1. β-gallia in C2/m, Zn–Zr defect pair (ZnGa–ZrGa), charge +1, spin 1/2, on the Ga site with 4 O at a mean 1.84 Å and the Ga site with 6 O at a mean 2.00 Å, about C1 symmetry, nucleus: Ga with 4 O at 1.83 to 1.88 Å, 3.25 Å from the atom with the most spin: HSE06 hybrid DFT quadrupole coupling eQVzz/h of ⁶⁹Ga 20.6 MHz, field-gradient asymmetry η 0.77, net spin on the atom (in its Voronoi cell) -0.003 electrons, net s spin on the atom (in its PAW sphere) -0.002 electrons, net p spin on the atom (in its PAW sphere) -0.003 electrons, net d spin on the atom (in its PAW sphere) 0.001 electrons
2. gallium(III) nitride, Ca–H defect pair (Ca_Ga–H_i), charge +1, spin 1/2, about C1 symmetry, nucleus: Ga with 4 N at 1.92 to 1.96 Å, 1.96 Å from the atom with the most spin: PBEsol on HSE06 geometries quadrupole coupling eQVzz/h of ⁶⁹Ga 11.8 MHz, net spin on the atom (in its Voronoi cell) -0.001 electrons